Calculated properties

Ca3Cd4 (No. 71) by optB88-vdW → density of states within about 0.4 eV of the Fermi energy 0.660 states/eV per atom